Simulation summary

According to DFT-PBEsol, iron(II) telluride (space group P63/mmc, #194) has a total magnetic moment per atom of 0.72 μB/atom. According to DFT-HSE06, Mg5ZnSe3Te3 (space group P3m1, #156) ((11-20) plane strained biaxially by -1.5%) has an electron band mass of 0.20 m0. According to DFT-r2SCAN, NbPt4Se8Te2 (space group P3m1, #156) has a DOS within ~0.4 eV of E_F of 0.300 states/eV per atom. At the DFT-r2SCAN level, Ba2Zn7Tl (space group P-4m2, #115) shows a density ρ of 6.741 g/cc, a mean nearest-neighbour distance of 2.830 Å, a lattice constant a of 4.593 Å, a c of 10.94 Å and an average distance from the Tl site to its 4 nearest neighbors of 2.778 Å.